Simulation summary

| compound | symmetry | functional | remark | result |
|---|---|---|---|---|
| Si | P63/mmc | r²SCAN | doubtful | Fermi-surface average of vF 14.92 10⁵ m/s |
| Ti3NbO8 | No. 12 | PBEsol | - | minimum first-shell distance around Nb 1.988 Å; d_max from Nb to its first coordination shell 2.001 Å |